Simulation summary

Crystal; Space group; Case; Method; Hole mass (harmonic mean over directions) [m_e]; Energy relative to the unstrained cell [meV/atom]; Uniaxial stress, positive in tension [GPa]
Sn2Ge2Se3Te; Pm, No. 6; +1.6% uniaxial deformation along [010]; rev-vdW-DF2; 0.237; 0.884; 0.730